{"formula": "HfSi₂", "sg": "Cmcm", "case": "free-standing [001] nanowire (d = 0.41 nm), 3 atoms per repeat, as HfSi2, 300 K, current along the wire", "xc": "PBEsol + non-self-consistent spin-orbit coupling on rescaled r2SCAN geometries", "remark": "not checked against measurements; functionals differ widely on its moments; very sensitive to the Fermi level", "ballistic electrical conductance for a chemical potential shift of -0.2 eV [G₀]": 2.20, "ballistic electrical conductance for a chemical potential shift of -0.1 eV [G₀]": 1.85, "ballistic electrical conductance for a chemical potential shift of +0.1 eV [G₀]": 2.48, "ballistic electrical conductance for a chemical potential shift of +0.2 eV [G₀]": 3.00}
{"formula": "initially bare rutile GeO2(110), after adsorbing 8.4 HF per nm²", "case": "removal of one surface atom as GeF4(g), 1.07 nm² cell", "xc": "HSE06//r2SCAN+rVV10", "remark": "not checked against measurements; an upper bound; sensitive to the slab's thickness", "removal energy of the most easily removed site found, with surface species providing any ligands [eV]": 2.34}